Simulation summary

According to DFT (r2SCAN), an ordered alloy with Be substituting for 1 of 8 Al atoms in Al1 N1 [No. 186] (wurtzite phase, neutral Al7BeN8 cell with P3m1 symmetry, under uniaxial tensile stress in the [0001] direction) (remark: not checked against measurements; earlier instabilities weren't tested) has a change in the ideal tensile strength from the pure host's of -24.6 %.